amorphous SiO2 with 4.1 OH per nm², band of the O-H stretch of OH bonded to Hf and Si (one mode per cell) at the reacting site before the step O-H* + O-Hf(OMe)3* → (O)2Hf(OMe)2* + MeOH (earlier: Hf(OMe)4 monomer binds at O-H and loses OMe as MeOH), 1.5 nm² cell by PBEsol (remark: not checked against measurements; one small patch, and a learned potential made the glass; rough, from few k-points) => infrared intensity (per cell, summed over both in-plane directions) 140 km/mol